Calculated properties

Task: estimate the rev-vdW-DF2 result for Ni(dmap)2 adsorbed on Ni/Si-terminated NiSi(010) (axes b < a < c) (dmap: 1-dimethylamino-2-propoxide) (remark: some starts fell apart, so it may be short-lived).
Answer: d$_{min}$(Ni–Si), adsorbate Ni to surface Si 2.27 Å, shortest Ni-Ni bond length at the adsorbate/surface interface 2.71 Å, d$_{min}$(O–Si), adsorbate O to surface Si 1.77 Å, maximum C–C bond distance in the adsorbate 1.53 Å, maximum Ni–O bond distance in the adsorbate 2.00 Å and d_C–O of the adsorbed species 1.46 Å